Simulation summary

PBE predicts that GeSiC (P3m1) (remark: doubtful: it includes the strain energy of another functional's geometry) has a formation energy of 1.18 eV/atom.
rev-vdW-DF2 gives Mo6GaSb (Pm-3) (remark: doubtful: it includes the strain energy of another functional's geometry) a formation energy of -0.02 eV/atom.
PBEsol predicts that α-NiS (P63/mmc) has a formation energy of -0.38 eV/atom. As measured, it has a formation enthalpy of -92.8 kJ/mol, or -0.481 eV/atom (NiAs type, 298 K).
PBEsol predicts that Ca2SbI (P3m1) has a formation energy of -1.30 eV/atom.
r2SCAN predicts that InGaSe3 (P6_3/mmc) has a formation energy of -0.51 eV/atom.
PBEsol gives Cd2SO (P4/mmm) a formation energy of -0.65 eV/atom.
PBE predicts that WMoSe4 (P-6m2) (remark: doubtful: it includes the strain energy of another functional's geometry) has a formation energy of -0.60 eV/atom.
PET-OMat-S (machine-learned potential) gives In6Al2N7As (Cm) a formation energy of -0.15 eV/atom.
MACE-MPA-0 (machine-learned potential) gives RbScNiN2 (P-4m2) a formation energy of -0.45 eV/atom.
r2SCAN predicts that MgSiAs2O8 (Amm2) has a formation energy of -1.84 eV/atom.
PET-OMat-S (machine-learned potential) gives Mn2AgTe4 (Fd-3m) a formation energy of -0.20 eV/atom.
PW91 predicts that MnCoPt3Pd3 (P-4m2) (remark: doubtful: it includes the strain energy of another functional's geometry) has a formation energy of -0.13 eV/atom.
PBEsol gives CdZnSe2 (R-3m) a formation energy of -0.43 eV/atom.
PBEsol gives ZrTa (R-3m) a formation energy of 0.24 eV/atom.
MACE-MPA-0 (machine-learned potential) predicts that PbCd3Se2Te2 (Cm) has a formation energy of -0.47 eV/atom.
PBEsol gives sodium cobalt silicate (C2/m) a formation energy of -1.90 eV/atom.
PBEsol predicts that SrLa (R-3m) has a formation energy of 0.16 eV/atom.
PW91 predicts that TiNb2N3 (P-3m1) has a formation energy of -1.29 eV/atom.
LDA+SOC gives TiPtS4 (P-3m1) (remark: doubtful: it includes the strain energy of another functional's geometry) a formation energy of -0.98 eV/atom.
PBEsol gives BaLaAl2Ge2 (Pmm2) a formation energy of -0.61 eV/atom.
PBEsol gives YAl4N5 (C2/m) a formation energy of -1.29 eV/atom.
PBEsol gives Ti3Mo3C4Si2 (P3m1) a formation energy of -0.55 eV/atom.
WC gives Zn5S2Se2Te (I-4m2) (remark: doubtful: it includes the strain energy of another functional's geometry) a formation energy of -0.64 eV/atom.
r2SCAN+D4 predicts that Ga3Te4 (Fd-3m) (remark: doubtful: it includes the strain energy of another functional's geometry) has a formation energy of -0.21 eV/atom.